Computed values

DFT (r2SCAN) run on WFe3Al2 in P4/mmm finished: heat of formation = -0.09 eV atom⁻¹
DFT (r2SCAN) run on Y2RhCu3Ge4 in P-4m2 finished: Y-site Vzz = -1.29 ×10²¹ V/m², asymmetry parameter of the electric field gradient at Y = 0.95, Rh-site Vzz = -3.61 ×10²¹ V/m², asymmetry parameter of the electric field gradient at Rh = 0.00
DFT (r2SCAN) run on Zn₂Ga₆Sn intermetallic in C2/m, monoclinic finished: density of electronic states at εF = 0.34 per eV per atom
DFT (r2SCAN) run on cerium platinum silicide (Ce₂PtSi₂) in C2/m, monoclinic finished: heat of formation = -1.02 eV atom⁻¹
DFT (r2SCAN) run on CoC2N4H2 in Pnnm finished: mean Bader basin volume V_Bader of Co = 9.4 Å^3, mean Bader basin volume V_Bader of C = 7.0 Å^3, mean Bader basin volume V_Bader of N = 15.6 Å^3, mean Bader basin volume V_Bader of H = 3.4 Å^3
r2SCAN shifted to the HSE06 gap run on thallium copper iron selenide (TlCuFeSe₂) in I-4m2, tetragonal finished: ordinary refractive index at 589 nm = 3.15, refractive index along the c axis at 589 nm = 2.91
r2SCAN with spin–orbit coupling run on C₁₇H₁₉NO₃ in P2₁, monoclinic finished: r²SCAN bandgap including SOC = 2.37 eV
r2SCAN+U run on Fe9Ti3O16 in P-1 finished: electron effective mass m* parallel to the reciprocal axis a* = 26 m_0, conduction-band effective mass at 17° to the b direction = 40 m_0
DFT (r2SCAN) run on MgPd₁₄Sn intermetallic in P4/mmm, tetragonal, Sn-119 Mossbauer data finished: Sn isomer shift δ (vs. CaSnO₃ or SnO₂) = 1.41 mm/s, quadrupole splitting (QS) at the Sn site = 0.15 mm/s, Sn-site Vzz = -1.77 ×10²¹ V/m², asymmetry parameter of the electric field gradient at Sn = 0.00
r2SCAN+rVV10 run on kurnakovite (MgB₃O₃(OH)₅·5H₂O) finished: bulk modulus B0 = 45 GPa
r2SCAN+rVV10 shifted to the HSE06 gap run on Cs2KCd2Cl7 in I4/mmm finished: RI (long-wavelength limit) = 1.72, high-frequency dielectric constant = 2.94, refractive index at a wavelength of 589 nm = 1.74, Δn(λ → ∞) = 0.006, optical birefringence at 589 nm = 0.006, Abbe number Vd = 36
DFT (r2SCAN) run on F1 O4 Pa1 Si1 in C2/m, monoclinic finished: E_hull = 19 meV atom⁻¹, E_coh per atom = 6.85 eV atom⁻¹, density = 5.74 g/cm^3, formation energy with SOC = -3.535 eV atom⁻¹
DFT (r2SCAN) run on lead oxide (PbO₂) in C2/m, monoclinic finished: elastic constant C46 = -3.0 GPa
DFT (r2SCAN) run on VCuAu intermetallic in P4/nmm, tetragonal finished: unsigned on-site spin magnetic moment (V, w/ SOC) = 1.27 μ_B
DFT (r2SCAN) run on H1 In1 S2 in Pmn2₁, orthorhombic finished: heat of formation = -0.53 eV atom⁻¹
DFT (r2SCAN) run on Pt1 Sb1 Si1 in Pbca, orthorhombic finished: electron density-of-states effective mass = 1.1 m_0, electron effective density of states (Nc) at 300 K = 2.8e+19 cm⁻³, spacing of the two lowest CBs = 0.00 eV, effective mass of holes = 0.25 m_0, hole density-of-states effective mass = 0.79 m_0, effective density of states at the valence band edge at 300 K = 1.7e+19 cm⁻³
hybrid DFT (HSE06) run on tetragonal KN₃ finished: calculated energy band gap = 5.53 eV
hybrid DFT (HSE06) run on thallium technetium bromide (TlTcBr₆) in C2/m, monoclinic finished: calculated smallest direct band-gap energy Eg,dir = 0.62 eV
DFT (r2SCAN) run on HfV₄Mn₅ intermetallic in P4/mmm, tetragonal finished: plasma energy = 3.91 eV, Fermi-surface rms average of vF = 3.46 ×10⁵ m/s, ρ0λ product = 13.6 ×10⁻¹⁶ Ω m², lowest Drude plasma frequency = 2.16 eV, largest principal plasma frequency = 4.54 eV, electrical resistivity times electron mean free path (ρ·λ) for transport along the best axis = 10.3 ×10⁻¹⁶ Ω m²
r2SCAN+U run on copper iron aluminum oxide (CuFeAlO₄) in P4₁22, tetragonal finished: elastic constant C11 = 331 GPa, elastic constant C12 = 132 GPa, elastic constant C13 = 147 GPa, elastic constant C33 = 192 GPa, elastic constant C44 = 87.0 GPa, elastic constant C66 = 77.3 GPa
DFT (r2SCAN) run on Hf₂CoRh intermetallic in P4/mmm, tetragonal finished: unscreened intraband plasma energy = 4.34 eV, smallest eigenvalue of the unscreened plasma frequency tensor = 2.22 eV, ħω of the lowest plasmon = 12.60 eV, total solar absorptance of an opaque surface = 46 %, luminous transmittance of a 10 nm thick film = 32 %, hyperbolic bandwidth = 0.00 eV
DFT (r2SCAN) run on Sr2MgPt3Ga4 in P-4m2 finished: heat of formation = -0.80 eV atom⁻¹
DFT (r2SCAN) run on Mg₄In₄Sn intermetallic in I4/mmm, tetragonal finished: absorption cross section per particle volume (C_abs/V) for a small sphere immersed in water, 400 to 700 nm = 4.6 μm²/μm³, absorption cross section per particle volume (C_abs/V) for a small sphere immersed in water, 700 to 1350 nm = 1.7 μm²/μm³
DFT (r2SCAN) run on Rh₂PdSn₄ intermetallic in R-3m, rhombohedral finished: hyperbolic bandwidth = 0.00 eV, avg. Im ε_inter for λ from 800 to 2500 nm = 29
r2SCAN+rVV10 run on Cs1 P1 Pb1 Se4 in P2₁/m, monoclinic finished: average partial charge on cesium by Bader partitioning = 0.81 e, average partial charge on lead by Bader partitioning = 1.04 e, average partial charge on phosphorus by Bader partitioning = 0.55 e, average partial charge on selenium by Bader partitioning = -0.60 e
hybrid DFT (HSE06) run on ScTaNi2Sn2 in R3m finished: calculated smallest direct band-gap energy Eg,dir = 1.38 eV, calculated SOC-corrected band gap = 0.51 eV, calculated lowest direct bandgap including spin-orbit interaction = 1.35 eV
DFT (r2SCAN) run on BaMgIrAl₂ intermetallic in P4/mmm, tetragonal finished: shear modulus μ = 45.3 GPa, Young's modulus = 112 GPa, Poisson's ratio = 0.24, density = 5.71 g/cm^3, K = 71.6 GPa, universal elastic anisotropy (AU) = 1.8
DFT (r2SCAN) run on Ta2Co3Au2 in R-3m finished: mean Bader basin volume V_Bader of Ta = 13.8 Å^3, mean Bader basin volume V_Bader of Co = 12.2 Å^3, mean Bader basin volume V_Bader of Au = 20.5 Å^3
DFT (r2SCAN) run on Y2AgIn2 in Amm2 finished: heat of formation = -0.52 eV atom⁻¹
DFT (r2SCAN) run on ScMo5 in C2/m finished: L* value = 82, redness (a*) = 0.00, CIELAB b* = 4, CIELAB chroma C* = 4
DFT (r2SCAN) run on thallium silver gallium fluoride (Tl₂AgGaF₆) in Fm-3m, cubic finished: Tl-site Vzz = 0.00 ×10²¹ V/m², Ag-site Vzz = 0.00 ×10²¹ V/m², Ga-site Vzz = 0.00 ×10²¹ V/m², F-site Vzz = 9.59 ×10²¹ V/m², asymmetry parameter of the electric field gradient at F = 0.00
DFT (r2SCAN) run on bismuth copper oxide (Bi₂CuO₄) in I4/mmm, tetragonal finished: elastic constant C11 = 243 GPa, elastic constant C12 = 157 GPa, elastic constant C13 = 82.7 GPa, elastic constant C33 = 215 GPa, elastic constant C44 = 37.3 GPa, elastic constant C66 = 104 GPa